First-principles data

Q: What does LDA give for InGaTe2(101) surface [No. 140] (t_film = 5.2 Å)?
A: The ionization potential is 4.72 eV.

Q: What does GGA-PBEsol give for CaCu2O3 [Pmmn]?
A: The density of states within about 0.4 eV of the Fermi level is 0.284 states/eV per atom.

Q: What does GGA-PBEsol give for Co3Al(11-20) surface [No. 187] (t_film = 6.4 Å)?
A: The mean distance to the nearest neighbour is 2.365 Å, the distance between the film's outermost nuclei is 5.693 Å and the shortest distance between two atoms is 2.306 Å.

Task: estimate the r2SCAN+SOC result for AgCu2SbTe4 [No. 121].
Answer: density of states within about 0.4 eV of the Fermi level 0.270 states/eV per atom

Task: estimate the r²SCAN result for Na on a lattice site (Na_Au) in fcc gold (1 out of 27) (remark: doubtful).
Answer: density of states within about 0.4 eV of the Fermi level 0.277 states/eV per atom

Q: What does HSE give for high-pressure uranium trioxide(100) surface (t_film = 7.8 Å)?
A: The mean distance to the nearest neighbour is 1.876 Å, the distance between the film's outermost nuclei is 7.725 Å and the shortest distance between two atoms is 1.746 Å.

Task: estimate the rMS-RPBEl result for Bi2S2Se(010) surface [No. 71] (t_film = 13.8 Å) (remark: doubtful: it includes the strain energy of another functional's geometry).
Answer: surface energy 0.13 J/m2

Q: What does PBEsol+D3 give for Cs5AgBr4(110) surface [No. 139] (t_film = 7.2 Å) (remark: doubtful: it includes the strain energy of another functional's geometry)?
A: The surface energy is 0.20 J/m2.

Task: estimate the GFN1-xTB (tight binding) result for neutral Cu at an interstitial site (Cu_i) in Ge5Si2C [No. 35] (calculated in a cell of 32 atoms).
Answer: density of states within about 0.4 eV of the Fermi level 0.372 states/eV per atom

Q: What does GGA-PBEsol give for CdHg2STe2 [No. 44]?
A: The shear modulus (Hill average) is 14.11 GPa, the Young's modulus (Hill average) is 38.45 GPa, the Poisson's ratio (Hill average) is 0.363, the longitudinal speed of sound in a polycrystal is 3.030 km/s, the transverse speed of sound in a polycrystal is 1.406 km/s and the elastic Debye temperature is 150.0 K.

Task: estimate the r2SCAN+rVV10 result for a neutral Sc vacancy in SrSc2FeO6 [R-3] (30-atom cell, from the pure elements) (remark: doubtful: it includes the strain energy of another functional's geometry).
Answer: formation energy 7.23 eV

Task: estimate the AM05 result for Mg4SnSiO8 [No. 156].
Answer: calculated widest gap near the Fermi level 3.113 eV and calculated gap between filled and empty levels 3.113 eV

Task: estimate the HSE result for Ta3WRu2(101) surface [No. 123] (t_film = 6.0 Å).
Answer: work function 4.31 eV

Task: estimate the r²SCAN result for Nb2PdSi2 [No. 127].
Answer: formation energy -0.62 eV/atom

Q: What does HSE12 give for a neutral vacant Pd site (Va_Pd) (site 3 of 3) in Ca2Pd4AlGe3 [No. 115] (calculated in a cell of 30 atoms)?
A: The density of states within about 0.4 eV of the Fermi level is 0.381 states/eV per atom.

Q: What does vdW-DF3-opt1 give for RuSn(110) surface [No. 221] (t_film = 18.1 Å)?
A: The work function is 4.82 eV.

Q: What does HSEsol give for ScHfTaO6 [P42nm]?
A: The calculated smallest direct gap is 5.149 eV.

Q: What does r²SCAN give for a slab model of the (0001) surface of Zr2CuZn6 (ca. 11 Å thick, in the ordered crystal's own setting, outermost Zn sites occupied by Ag)?
A: The calculated band gap is 0.00 eV.

Q: What does HSE give for N replacing O (N_O) (site 3 of 4) in Be2La2O5 [No. 15] (1 out of 20)?
A: The calculated widest gap near the Fermi level is 3.164 eV, the calculated gap between filled and empty levels is 2.145 eV, the net spin moment of the cell is 1 μB and the largest spin moment on one atom is 0.556 μB.

Q: What does HLE17 give for InAl2As3 [No. 31]?
A: The electron effective mass is 0.09 m_e.

Task: estimate the PBEsol+SOC result for Ni8Sb(001) surface [No. 139] (t_film = 3.6 Å).
Answer: work function 4.85 eV

Q: What does r²SCAN give for Cd replacing In (Cd_In) (4-fold site) in MgZnIn4O8 [No. 160] (25% Cd doping)?
A: The net spin moment of the cell is 1 μB and the largest spin moment on one atom is 0.174 μB.

Task: estimate the r²SCAN result for PtCu2Al(010) surface [No. 12] (t_film = 8.3 Å) (remark: doubtful).
Answer: density of states within about 0.2 eV of the Fermi level 0.367 states/eV per atom

Q: What does GGA-PBEsol give for Rb2Cu2HfTe4 [No. 21]?
A: The volume is 30.5 Å³/atom.